First-principles data

- Al(C2H5)3* dissociation to Al(C2H5)2* and C2H5* on the Al-terminated Al3Ta(110) surface at a precoverage of 5.7 Br nm⁻², surface cell area 1.4 nm²: r²SCAN+rVV10//rev-vdW-DF2 (remark: the same calculation in rev-vdW-DF2 missed its lab check on clean surfaces' barriers; the barrier may be far too high, as the path may not begin at the reactant's lowest pose; the layer rearranges into a higher form than its reference, and a lower one may exist; any barrier to entering the layer is left out; only an estimate, as no saddle converged) E_TS − E(gas-phase reactant) -0.77 eV
- reaction Ru(MeCp)2* → Ru(cyclo[C(CH2)CHCHCHCH])(MeCp)* + H* on Ru(0001) precovered with 1.3 (MeCp) per nm², surface cell area 1.59 nm²: RPBE//rev-vdW-DF2 (remark: any barrier to entering the layer is left out) E_TS − E(gas-phase reactant) 1.73 eV